Computed values

compound  symmetry  case  functional  energy relative to the unstrained cell [meV/atom]  uniaxial stress, positive in tension [GPa]
ZrTiO4  Cmmm  +0.75% uniaxial strain along [001]  DFT (LDA)  0.730  2.709
Ge3Si  C2/m  +3% uniaxial strain along [001]  GFN1-xTB (tight binding)  6.342  2.801